formula & symmetry & case & method & remark & result & experimental value \\
\hline
ordered Zr$_{0.5}$Ti$_{0.5}$S$_2$ & No. 11 & - & PET-OMAD-S (machine-learned potential) & - & atomic volume 18 A^3/atom & - \\
ordered Cd$_{0.4}$Hg$_{0.4}$Zn$_{0.2}$Te(11$\bar{2}$0) slab & No. 160 & 9.3 Å thick film & DFT-PBE & - & calculated band gap 1.0 eV & - \\
SnGeSb$_2$Te$_5$(0 1 0) slab & No. 8 & 6.1 Å thick film & DFT-HSE06 & - & calculated direct band gap 0.772 eV & - \\
rock-salt indium monophosphide(0 0 1) slab & No. 225 & 5.5 Å thick film & DFT (LDA) & doubtful: it includes the strain energy of another functional's geometry & surface formation energy 0.6 J/m2 & InP (F-43m): surface energy 0.86 J/m² (single crystal, (110) face, indentation bend fracture) \\
InGaS$_3$ & No. 8 & - & DFT-r2SCAN & doubtful: it includes the strain energy of another functional's geometry & formation energy per atom -0.8 eV/atom & - \\
Mg$_6$SiGe$_2$(1 0 0) slab & No. 71 & 4.5 Å thick film & DFT-PBE & - & calculated band gap 0.4 eV & - \\
Th$_2$Zn & No. 140 & - & DFT-r2SCAN & - & density of states within about 0.4 eV of the Fermi energy 1.031 states/eV per atom & - \\
B2 cobalt monoaluminide(1 1 0) slab & - & 7.9 Å thick film & EAM (force field) & - & surface formation energy 2.8 J/m2 & - \\
BaTeS$_2$ & No. 113 & - & SevenNet-0 (machine-learned potential) & - & atomic volume 29 A^3/atom & - \\
Ge$_2$Si$_5$C & No. 82 & As-on-Si substitution (next to 4 Si), 1/20 substitution & MACE-MPA-0 (machine-learned potential) & - & ΔE$_{sub}$ -0.2 eV & - \\
ordered Zr$_{0.5}$Ti$_{0.5}$N(11$\bar{2}$0) slab & No. 187 & 6.1 Å thick film & DFT-PBEsol & - & density of states within about 0.2 eV of the Fermi energy 0.591 states/eV per atom & - \\
ordered InSe$_{0.5}$S$_{0.5}$ & - & As-on-Se substitution in a sheet, 1/8 substitution & DFT-r2SCAN & doubtful: it includes the strain energy of another functional's geometry & ΔE$_{sub}$ 1.9 eV & - \\
NbWS$_3$Te & No. 156 & neutral vacant W site, +0.8% biaxial epitaxial strain on (0001) (ordered-phase indexing), 24-atom simulation cell, elemental phases as reference & SevenNet-l3i5 (machine-learned potential) & doubtful: it includes the strain energy of another functional's geometry & formation enthalpy 2.6 eV & - \\
TiAs & P63/mmc & (11-20) surface, 5.5 Å film & r2SCAN+rVV10 & - & density of states within about 0.2 eV of the Fermi energy 0.609 states/eV per atom & - \\
Ca4AlBi & P4mm & Na substituting for Ca (5-fold site), 1 in 16 & LAK & - & density of states within about 0.4 eV of the Fermi energy 0.512 states/eV per atom & - \\
Pt$_4$CuAl$_{10}$ & No. 139 & neutral vacant Pt site (site 1 of 2), 30-site supercell, all Δμ = 0 relative to the elemental phases & DFT-PBE & - & formation enthalpy 3.7 eV & - \\